Calculated properties

transition-state theory on r2SCAN+rVV10 run on amorphous HfO2 with 6.7 OH per nm², reaction Hf(NMe2)4 → HfC8H24N4(H)* (in which the surface's O-H bond parts, with what it took from the surface in brackets; Hf(NMe2)4 = tetrakis(dimethylamido)hafnium) at a full inhibitor layer of methanethiol (bound by MeSH + OH* → CH3S* + H2O; 3.3 per nm²), less one molecule per cell,, 1.19 nm² cell, gas at 10 Pa (remark: not checked against measurements; one patch of a glass that a learned potential made; the product can fall back, so it assumes a further step that takes 1 s; with estimated vibrations) finished: log10 of the net rate per site in s⁻¹, ignoring competing reactions (150 °C) = -0.4, log10 of the net rate per site in s⁻¹, ignoring competing reactions (250 °C) = -4.3, log10 of the net rate per site in s⁻¹, ignoring competing reactions (350 °C) = -7.0
transition-state theory on ωB97M-V//r2SCAN+rVV10 run on amorphous SiO2 with 4.1 OH per nm², reaction [C4H12NSi]* + Ru(chd)(CO)3 → [C4H12NSi]Ru(chd)(CO)2* + CO (Ru(chd)(CO)3 = tricarbonyl(1,3-cyclohexadiene)ruthenium) at a full inhibitor layer of bis(dimethylamino)dimethylsilane (bound by SiMe2(NMe2)2 + H* → SiC4H12N* + C2H7N; 2.1 per nm²), 1.45 nm² cell, gas at 10 Pa (remark: not checked against measurements; an unconfirmed saddle; one patch of a glass that a learned potential made; the separated products may be too high; the slab has a lower form; with estimated vibrations) finished: log10 of the net rate per site in s⁻¹, ignoring competing reactions (150 °C) = -13.8, log10 of the net rate per site in s⁻¹, ignoring competing reactions (250 °C) = -11.3, log10 of the net rate per site in s⁻¹, ignoring competing reactions (350 °C) = -9.5